Simulation summary

DFT (r2SCAN) gives Bi<sub>Ti</sub> in a sheet of Ti<sub>3</sub>SnS<sub>8</sub> (1 in 9) a substitution energy of 4.46 eV.
DFT (PBEsol) predicts that CsKMg<sub>2</sub>F<sub>6</sub> (No. 225) has a bulk modulus of 73 GPa.
SevenNet-l3i5 (machine-learned potential) gives the (001) surface of Ti<sub>2</sub>GeSi<sub>3</sub> (No. 13) (4.3 Å film) a surface energy of 1.53 J/m².
DFT (PBEsol) predicts that alpha2-Ti<sub>3</sub>Al (under -2.25% of biaxial strain in the (0001) plane) has a lattice constant a of 5.555 Å and a lattice constant c of 4.660 Å. In experiments on unstrained Ti3Al (α2, D0_19, P63/mmc), a = 5.782, c = 4.629 Å.
PET-OMat-S (machine-learned potential) gives Li<sub>3</sub>GdAg<sub>4</sub> (No. 229) a volume of 19.6 Å³ per atom.
PBE0@PBE predicts that the (001) surface of K3Cl2Br (Immm) (13.8 Å film) has an electron affinity of 0.90 eV.
DFT (PBEsol) gives a neutral O interstitial in PdAu3 (I4/mmm) (32-atom cell) a largest shift of a host atom of 0.243 Å.
TPSS predicts that the (010) surface of GeSe<sub>2</sub> (No. 43) (21.6 Å film) has an electron affinity of 4.33 eV.